DFT results

| Compound | Symmetry | System | Theory | Remark | E_surf [J/m2] |
|---|---|---|---|---|---|
| Re2PS4I2 | No. 2 | (01-1)-oriented surface | r2SCAN+rVV10 | - | 0.33 |
| zinc tantalum oxide ZnTaO3 | No. 2 | (101)-oriented surface | DFT-r2SCAN | - | 0.74 |
| cadmium aluminum antimonide CdAl3Sb4 | No. 121 | (100)-oriented surface | DFT-r2SCAN | - | 0.46 |
| Li13Cr3Mn2Si10HF10 | P4/mmm | (111) surface, no spin | DFT-r2SCAN | may be polar | 1.02 |
| barium copper gold telluride BaCu6Au2Te3 | No. 99 | (103)-oriented surface | DFT-r2SCAN | - | 0.41 |
| MgZnTiGeN4 | I-4 | (101) surface | DFT-r2SCAN | may be polar | 2.32 |
| TmGeO | P63mc | (10-10) surface | DFT-r2SCAN | - | 1.03 |
| ordered RbBr0.5Cl2.5 | No. 26 | (011)-oriented surface | r2SCAN+rVV10 | - | 0.24 |